Simulation summary

Be2Zn4S2Te3Se [No. 5] was studied in vdW-DF3-opt1, where its conduction-band effective mass equals 0.16 m0.
intermetallic Cs4BeBi2 [No. 166] was studied in r2SCAN, where its V/N equals 53.1 Å3/atom.
Cs2OsZnC6N6 [No. 225] was studied in PBEsol, where its heat of formation equals -0.16 eV per atom.
cadmium zinc sulfide (CdZnS2) [No. 122] was studied in HSE12s, where its calculated lowest direct bandgap equals 2.721 eV.
Rb4Sr4AsPBi2 [No. 107] (using the Cs4Sr4AsPBi2 cell parameters) was studied in GW (G₀W₀@HSE06), where its calculated lowest direct bandgap equals 1.206 eV.
BaSrTiS4 [P21/m] was studied in PBEsol, where its heat of formation equals -1.86 eV per atom.
manganese zinc germanide (MnZnGe) [No. 129] was studied in r2SCAN (remark: not the ground state), where its minimum optical phonon frequency ω_min at the Γ point (imaginary modes negative) equals 86.43 1/cm.
MgSiO3 post-perovskite [No. 63] was studied in mBEEF, where its calculated lowest direct bandgap equals 6.083 eV. Experiment gives MgSiO3 (enstatite, Pbca) a band gap of 8.8 eV (300 K, normal-incidence specular reflectance).
Ti3Ni3GeSi2 [P-62m] was studied in PBEsol, where its minimum optical phonon frequency ω_min at the Γ point (imaginary modes negative) equals 126.3 1/cm.
Within LDA, full-Heusler ScPd2Sn (+3% axial strain along [001] at fixed cross-section) is found to have a near-Fermi-level density of states (DOS, window half-width ≈ 0.2 eV) of 0.513 states/eV per atom and an average Fermi velocity of 4.826 10⁵ m/s.
Within r2SCAN+rVV10, B2 CoFe [Pm-3m] (-1.2% biaxial strain in the (110) plane) is found to have a magnetic moment of 2.39 Bohr magnetons per atom. As measured, unstrained CoFe (ordered CsCl type, Pm-3m) has a saturation moment per atom of 2.5 μB (298 K, atomically ordered, approximate value).
Zr2HfC2N [P-3m1] (on the lattice of Zr2NbC2N) was studied in PBEsol, where its ρ(300 K) equals 9.7 μΩ-cm.